We ran r²SCAN on TaN (P-6m2, no. 187) (WC prototype, [2-1-10] tensile loading, all other stresses zero) and found that its lowest phonon frequency (over a small supercell's wavevectors without the translations, negative if imaginary, at 20% tensile strain) is 1.69 THz. We ran HSE06-D3(BJ)//r²SCAN+rVV10 with a ωB97M-V cluster correction on the reaction SiH3(g) + H* → SiH4(g) (abstraction by a radical) at a surface C atom on H-covered 4H-SiC(000-1) (0.98 nm² cell) (remark: r2SCAN+rVV10 missed its lab check on barriers) and found that its activation barrier (from the adsorbed state) is 0.66 eV, its transition-state energy (relative to the separated reactants) is 0.44 eV, its reverse barrier (from the adsorbed products) is 0.22 eV and its overall barrier (largest rise from any state to a later one, desorption included) is 0.66 eV.